HfSiO4 (space group I41/amd), vanadium (V, which isn't a vacancy) on Si's site
functional: DD-RSH-CAM
r_min(V–O), charge state q = -2: 1.90 Å
off-center distance of the V dopant, charge state -2: 0.00 Å
r_min(V–O), charge state q = -3: 1.90 Å
off-center distance of the V dopant, charge state -3: 0.04 Å